[r²SCAN ΔSCF on r²SCAN+rVV10 geometries] hydroxylated m-HfO2(-111) slab with 2.3 singly coordinated and 2.3 bridge-bonded OH groups per nm² of surface, O atom (bonded to 2 H, and to Hf of the surface; donating an H bond to O) of intact adsorbed H2O, at a coverage of 0.76/nm² (remark: its lab check passed, but had no case like this): oxygen 1s ionisation energy referred to the adsorbate-free surface's vacuum level after calibration against a single measured line = 538.45 eV, XPS chemical shift of O 1s from the substrate component = 3.25 eV, O 1s CLS in the initial-state approximation, relative to the substrate peak = 1.32 eV, screening component of the substrate-referenced oxygen 1s binding-energy shift = 1.93 eV
[PBEsol ΔSCF on r²SCAN+rVV10 geometries] low-cristobalite SiO2 (101) facet terminated by single silanols at 4.9/nm², O atom (in Cl3H3HfO4Ta; bonded to H and Ta) of the adsorbed product of the step Ta-O-H* + HfCl4 → Ta-O-HfCl3* + HCl (earlier: TaCl5 binds at O-H and loses Cl as HCl, then H2O replaces the grafted group's Cl with OH, releasing HCl (four times)), at a coverage of 0.61/nm² (remark: its lab check passed, but had no case like this; the product may have lower forms): oxygen 1s ionisation energy referred to the adsorbate-free surface's vacuum level after calibration against a single measured line = 538.48 eV, XPS chemical shift of O 1s from the substrate component = 0.54 eV
[r²SCAN ΔSCF on r²SCAN+rVV10 geometries] hydroxylated α-Al2O3(0001), with 15.3 bridging OH per nm², O atom (in C12H27HfO3; bonded to C and Hf; accepting an H bond from O; O-C 1.42 Å, O-Hf 2.00 Å; one of 2 alike) of the adsorbed product of the step O-H* + Hf(OtBu)4 → O-Hf(OtBu)3* + tBuOH, coverage 0.73 per nm² (remark: its lab check passed, but had no case like this; the product may have lower forms): oxygen 1s ionisation energy referred to the adsorbate-free surface's vacuum level after calibration against a single measured line = 534.77 eV, XPS chemical shift of O 1s from the substrate component = 0.53 eV, O 1s CLS in the initial-state approximation, relative to the substrate peak = 0.63 eV, screening component of the substrate-referenced oxygen 1s binding-energy shift = -0.10 eV
[HSE06 ΔSCF on r²SCAN+rVV10 geometries] amorphous InGaZnO4 with 6.9 OH per nm², surface O atom (bonded to Ga and In, and to Zr of the adsorbate; 0.4 Å below the adsorbate-free surface's top heavy atom) beside reacted Zr(NMe2)4 (turned into C8H25N4Zr (with H from the slab, on Ga and O)), coverage 0.86 per nm² (remark: its lab check passed, but had no case like this; one small patch, and a learned potential made the glass; the surface is metastable, as it has a lower form; other products may be lower): oxygen 1s ionisation energy referred to the adsorbate-free surface's vacuum level after calibration against a single measured line = 534.51 eV, XPS chemical shift of O 1s from the substrate component = -0.02 eV
[r²SCAN ΔSCF on r²SCAN+rVV10 geometries] adsorbate-free Mo(110), O atom (in OH; bonded to H, and to 2 Mo of the surface) of reacted MeSO3H (split into CH3OS (on Mo), O (on Mo) and OH (on Mo)), at a coverage of 0.89/nm² (remark: its lab check passed, but had no case like this; other products may be lower): O 1s binding energy (referenced to the Fermi level, calibrated to one measured line) = 531.34 eV
[r²SCAN ΔSCF on r²SCAN+rVV10 geometries] clean (100)-oriented MgO surface, O atom (bonded to H and C, and to Mg of the surface; donating an H bond to O) of intact adsorbed acetylacetone (enol), at a coverage of 0.71/nm² (remark: at best metastable, as a reacted form is lower; less sure, as electrons probably drifted into a level that the hole pulls down): oxygen 1s ionisation energy referred to the adsorbate-free surface's vacuum level after calibration against a single measured line = 538.61 eV, XPS chemical shift of O 1s from the substrate component = 4.74 eV, screening component of the substrate-referenced oxygen 1s binding-energy shift = 0.57 eV
[PBEsol ΔSCF on r²SCAN+rVV10 geometries] clean anatase TiO2(101) surface, O atom (in MoO2; bonded to Mo, and to Ti of the surface) of the adsorbed product of the step MoO2Cl* → MoO2* + Cl* (earlier: MoO2Cl2 dissociates at its bond to Cl), at a coverage of 0.86/nm² (remark: its lab check passed, but had no case like this; the product may have lower forms): oxygen 1s ionisation energy referred to the adsorbate-free surface's vacuum level after calibration against a single measured line = 535.93 eV, XPS chemical shift of O 1s from the substrate component = 0.26 eV